Computed values

Si/Ti-terminated Ti₅Si₃(0001) with S at the transition state for inward diffusion, S at 2.1 at./nm², between its strongest binding sites 0 to 2.15 Å and 2.15 to 4.3 Å under the surface by rev-vdW-DF2 -> lower of the two S vibrational frequencies perpendicular to the path (host atoms fixed) 401 cm⁻¹, wavenumber ν̃ of the higher of two localised S modes across the path in a static lattice 408 cm⁻¹